Simulation summary

Within r2SCAN, the neutral Ar interstitial in Ga2In9Mg in P4/mmm (24-atom supercell) is found to have a density of electronic states g(E) within roughly 0.4 eV on either side of the Fermi level of 0.374 states/eV per atom.
Ti4VPd3 in P4/mmm was studied in r2SCAN, where its a equals 2.897 angstrom, its c equals 14.62 angstrom, its mass density equals 7.603 g/cm3, its ⟨dNN⟩ equals 2.730 angstrom and its separation of the closest pair of atoms equals 2.675 angstrom.
Within v2-sregTM, substitutional Al on the Pt site (11-fold site) in diplatinum silicide (Pt2Si) in P-62m (Al doping level: 16.7%) is found to have a density of electronic states g(E) within roughly 0.4 eV on either side of the Fermi level of 0.230 states/eV per atom.
Within r2SCAN, a neutral Ni interstitial in NiPd3Se4 in P42/m (32-atom supercell) is found to have a max. displacement of host atoms of 0.219 angstrom.
The (11-20) facet of ordered Hf0.75Ti0.25As in P3m1 (9.3 Å thick) was studied in SOGGA, where its density of electronic states g(E) within roughly 0.2 eV on either side of the Fermi level equals 0.582 states/eV per atom.
Substitutional Hg on the Tl site in TlLi2I3 in P-4m2 (1 in every 4 substituted) was studied in LDA (remark: doubtful: it includes the strain energy of another functional's geometry), where its substitution energy E_sub equals 2.01 eV.
Within PBEsol, AlVO4 in Cmcm is found to have a bulk modulus B of 114 GPa.
Substitutional Sn on the Ga site in ordered Sc3In0.5Ga0.5 in P4/mmm (1 in every 4 substituted) was studied in r2SCAN, where its density of electronic states g(E) within roughly 0.4 eV on either side of the Fermi level equals 1.394 states/eV per atom.